Calculated properties

Task: estimate the HSE06 result for KBiPt2O6 in C2/m.
Answer: calculated band gap 1.6 eV

Task: estimate the r2SCAN+U result for Sr2FeRuO6 in I4/m.
Answer: formation energy -2.3 eV/atom

Task: estimate the r2SCAN result for Hf3Os2Ir in P-3m1.
Answer: net magnetic moment 0.1 μB/atom

Q: What does r2SCAN+rVV10 give for WAs2 in C2/m?
A: The density is 10.96 g/cm³, the energy above competing phases is 4 meV/atom, the cohesive energy is 4.93 eV/atom and the states at Fermi level is 0.34 per eV per atom.

Task: estimate the r2SCAN result for LaPrN2 in P3m1 (remark: 4f levels left out).
Answer: calculated band gap 1.8 eV

Q: What does r2SCAN+rVV10 give for NiPO4 in C2/c?
A: The density is 4.35 g/cm³, the cohesive energy is 5.12 eV/atom and the states at Fermi level is 0.09 per eV per atom.

Q: What does PBE give for HgCd2I6 in F222?
A: The calculated least direct gap is 2.55 eV.

Task: estimate the r2SCAN+rVV10 result for Ag2BaSnS4 in I222.
Answer: bulk modulus 43 GPa

Q: What does HSE06 give for BaSi2O4S in F-43m?
A: The calculated least direct gap is 4.11 eV, the density is 4.50 g/cm³ and the energy above competing phases is 408 meV/atom.

Task: estimate the HSE06 result for Cs2UO4 in I4/mmm.
Answer: net magnetic moment 0.0 μB/atom

Task: estimate the r2SCAN result for BaAu7As in Pmmn.
Answer: density 14.00 g/cm³, energy above competing phases 41 meV/atom, cohesive energy 3.53 eV/atom and states at Fermi level 0.34 per eV per atom

Q: What does r2SCAN give for K2AlH5 in P4/mmm?
A: The volume is 15 Å³/atom.

Task: estimate the r2SCAN result for t-HfO2.
Answer: density 10.58 g/cm³, energy above competing phases 49 meV/atom and cohesive energy 7.80 eV/atom
Experiment gives HfO2 (phase not stated) a cohesive energy of 7.815 eV per atom (heats of formation). Experiment gives HfO2 (tetragonal, P42/nmc) a density of 10 g/cm³ (high-temperature form).

Task: estimate the PBE result for TaSCl in R3m.
Answer: formation energy -1.2 eV/atom

Q: What does r2SCAN+rVV10 give for Cs2BaHgCl6 in Fm-3m?
A: The bulk modulus is 27 GPa.

Q: What does r2SCAN give for Ba3MgO4 in P21/m?
A: The net magnetic moment is 0.0 μB/atom.